{"formula": "RbVS₃", "sg": "Cmc2₁", "xc": "r²SCAN+rVV10", "magnitude of CQ(V) [MHz]": 3.18, "highest ν_NQR(V) [MHz]": 0.664}
{"formula": "lanthanum orthoarsenate", "sg": "I4₁/a", "xc": "r2SCAN", "magnitude of CQ(As) [MHz]": 22.9, "highest ν_NQR(As) [MHz]": 11.5, "zz component of the O electric-field-gradient tensor in its principal axis system [×10²¹ V/m²]": 13.2, "η of the EFG at O": 0.19, "magnitude of CQ(O) [MHz]": 8.20, "highest ν_NQR(O) [MHz]": 2.44}
{"formula": "Ba₃Sr₂Bi₃", "sg": "P6₃/mcm", "xc": "r²SCAN+rVV10", "magnitude of CQ(Sr) [MHz]": 7.03, "highest ν_NQR(Sr) [MHz]": 1.17, "zz component of the Bi electric-field-gradient tensor in its principal axis system [×10²¹ V/m²]": -21.9, "η of the EFG at Bi": 0.25, "magnitude of CQ(Bi) [MHz]": 223, "highest ν_NQR(Bi) [MHz]": 37.0}
{"formula": "Ca₂Ge₂Bi", "sg": "Cmmm", "xc": "r²SCAN+rVV10", "magnitude of CQ(Ge) [MHz]": 49.6, "highest ν_NQR(Ge) [MHz]": 8.24, "zz component of the Bi electric-field-gradient tensor in its principal axis system [×10²¹ V/m²]": 87.8, "η of the EFG at Bi": 0.32, "magnitude of CQ(Bi) [MHz]": 896, "highest ν_NQR(Bi) [MHz]": 148}